First-principles data

compound & symmetry & method & modulus of rigidity (G) [GPa] & Young's modulus [GPa] \\
\hline
BaLa5Al2O2 & P4/mmm, No. 123 & r2SCAN+rVV10 & 37 & 94 \\
EuSc4O6 & Cmcm, No. 63 & r²SCAN & 85 & 218 \\
sodium germanate & Cmc21, No. 36 & r²SCAN & 30 & 78 \\
Li7Pt2Bi3 & P-3m1, No. 164 & r2SCAN+D4 & 20 & 53 \\
CsKIn2Sb2Te2 & P-1 & r2SCAN+rVV10 & 8 & 21 \\
PdZr8P4Se8 & R3m, No. 160 & r²SCAN & 41 & 102 \\
Ba2PdGeSi2 & Fmmm, No. 69 & r2SCAN+rVV10 & 34 & 87 \\
Na9CaZr24N36 & P2/m, No. 10 & r²SCAN & 80 & 199 \\
zirconium molybdate & C2/c, No. 15 & r²SCAN & 42 & 111 \\
SrCa(O2)2 & P2/c, No. 13 & r²SCAN & 47 & 119 \\
TiTa2C2 & C2/c, No. 15 & r²SCAN & 105 & 275 \\
RbSr2La2BiCu3O10 & P-1, No. 2 & r²SCAN & 41 & 100 \\
La7O6(O2)5 & C2/m, No. 12 & r²SCAN & 44 & 114 \\
KThPt4 & F-43m, No. 216 & r²SCAN & 58 & 155 \\
Sc6GeTe5 & C2/m, No. 12 & r²SCAN & 38 & 95 \\
MnPdSb4 & P2/m, No. 10 & r²SCAN & 30 & 78 \\
Mn2Co2NiRhSn2 & P-4m2 & r²SCAN & 80 & 206 \\
SrLuCuS3 & Cmcm & r²SCAN & 24 & 65 \\
ZrZnGa2 & P42/mmc, No. 131 & r²SCAN & 74 & 182 \\
InAlN2 & Cm & r2SCAN+rVV10 & 84 & 218 \\
Mg2GeSiN4 & Pmn21 & r²SCAN & 93 & 236 \\
Zr3TaN4 & R-3m, No. 166 & r²SCAN & 161 & 406 \\
SmMnSi2 & Cmcm, No. 63 & r²SCAN & 70 & 167 \\
NiVTcO7 & P213, No. 198 & r2SCAN+U+rVV10 & 15 & 33 \\